DFT results

DFT-LDA gives ZrCuAl2 (space group P4/mmm) a volume of 15.5 Å3/atom. TM predicts that orthorhombic Al$_{3}$In$_{2}$As$_{5}$ (space group Imm2) has a formation enthalpy of -0.31 eV atom⁻¹.